DFT results

Crystal, Symmetry, Method, Remark, Energy of mixing from BaAg2HfSe4 and BaAg2HfS4 in the I222 structure [meV/atom]
triclinic Ag2 Ba1 Hf1 S1 Se3, P1, rev-vdW-DF2, "doubtful: the cells may differ in a second way, such as a distortion that only some of them made, so their differences needn't come from the stated change", 1.903
triclinic Ag2 Ba1 Hf1 S3 Se1, P1, hybrid DFT (HSE06), doubtful: it includes the strain energy of another functional's geometry, 2.197